First-principles data

formula	symmetry	functional	result
orthorhombic AlZr3C	Cmcm	r2SCAN meta-GGA	stiffness coefficient c44 95.9 GPa; stiffness coefficient c55 97.5 GPa; stiffness coefficient c66 112 GPa
monoclinic Y4SbTe2Se	P2/m	r2SCAN+rVV10	stiffness coefficient c11 119 GPa; stiffness coefficient c12 37.4 GPa; stiffness coefficient c13 53.6 GPa; stiffness coefficient c22 118 GPa; stiffness coefficient c23 55.0 GPa; stiffness coefficient c33 100 GPa